DFT results

| crystal | symmetry | case | functional | remark | ballistic conductance per width [G₀/nm] | ballistic conductance per cross-sectional area [×10¹⁵ S/m²] | ratio to the bulk's ballistic conductance per area | ratio to the bulk's conductivity (at the same constant relaxation time) |
|---|---|---|---|---|---|---|---|---|
| tetragonal NbAs (niobium arsenide) | #109 | suspended (001)-oriented film, 1.77 nm in thickness,, 12-atomic-layer asymmetric slab, ordered F adsorption on the Nb-terminated top side at 8.3 × 10¹⁴ atoms/cm², 300 K, conduction along the low-conductance in-plane <100> axis | PBEsol + non-self-consistent spin-orbit coupling on rescaled r²SCAN geometries | not checked against measurements | 4.51 | 0.199 | 4.29 | 2.92 |